compound, symmetry, theory, remark, E_f [eV per atom]
Cu2Te2S, C2/m, LDA, -, 0.01
TiHfPtSe6, P312, LDA, -, -0.89
HfTi3Cu2, P4mm, PET-OMat-S (machine-learned potential), -, -0.12
CaCd2Al2Se6, P1, PET-OMAD-S (machine-learned potential), -, -0.85
Ta8Cd, I4/mmm, HSE06, -, 0.06
ZrRu2TaN4, P2/m, PBEsol, -, -0.59
Ru2CuAl3, P4/mmm, rSCAN, doubtful: it includes the strain energy of another functional's geometry, -0.61
Y6Zn3Al2Ga, Immm, SG4, -, -0.44